Simulation summary

r²SCAN+rVV10 predicts that CsHgScSe3 (Cmcm) has a minimum optical vibrational frequency of 32 cm^-1, a highest zone-centre phonon wavenumber with the longitudinal-optical (LO) correction of 260 cm^-1, a summed width of the hyperbolic frequency windows of 182 cm^-1 and a lowest IR-active phonon frequency of 41 cm^-1.